Simulation summary

At the r²SCAN+rVV10 level, the band of the O-H stretch of hydrogen-bonded OH bonded to Ge (the higher in wavenumber of 2 such; one mode per cell) at the reacting site after the step Ge-O-H* + Hf(NMe2)4 → Ge-O-Hf(NMe2)3* + HNMe2 (earlier: GeCl4 binds at O-H and loses Cl as HCl, then H2O replaces the grafted group's Cl with OH, releasing HCl (three times)) on α-cristobalite SiO2(101) with 4.9 single silanols per nm² (1.6 nm² cell) (remark: the product may have lower forms) shows a mean length of the stretching bonds of 0.983 Å, a Cartesian force constant between the bond's two atoms (along the bond) of 40.1 eV/Å² and a hydrogen-bond length from H to O of 1.76 Å.